First-principles data

## uncovered GaAs (110) crystal face, etch step CH2F2(g) → CH2F (on 1 As) + F (on 1 Ga) (CH2F2 breaking its C-F bond), 1.35 nm² slab model
r2SCAN+rVV10 results
F-C distance at the transition state (a bond that the reaction breaks): 1.87 Å
lower bound on the transition state's imaginary frequency: 438 cm-1